[PET-OMAD-S (machine-learned potential)] wurtz-stannite Ag2CdSiS4, [010], [100] shear strain component = +3.6%: strain energy E_s = 1.274 meV atom⁻¹, shearing stress (τ) = 0.527 GPa